Calculated properties

| crystal | symmetry | system | theory | density of states within about 0.4 eV of the Fermi energy [states/eV per atom] |
|---|---|---|---|---|
| orthorhombic ordered Ta0.75Nb0.25N | #25 | Mo dopant on a Ta site (Mo_{Ta}) (site 2 of 3), 1 in every 12 substituted | GGA-PBE | 0.086 |
| rhombohedral CoSi2 | #166 | with -2.25% equibiaxial strain applied parallel to (111) | GGA-PBEsol | 0.347 |